* TaVP2O10 (space group P4mm): PBEsol E_form -2.48 eV atom⁻¹
* Nb5Cu (space group P4/mmm), (110) surface, 9.3 Å film: rev-vdW-DF2 N(E) within ~0.2 eV of EF 1.077 states/eV per atom
* Al8C3N4 (space group R-3m, rhombohedral), substitutional Cl impurity at the C site (4-fold site), 1-in-12 replacement: HSE06 N(E) within ~0.4 eV of EF 0.084 states/eV per atom
* Ta2O5 (space group Cmmm), Y substituting for Ta, 1 in 8: HSE06 (remark: doubtful: it includes the strain energy of another functional's geometry) energy of substitution 4.29 eV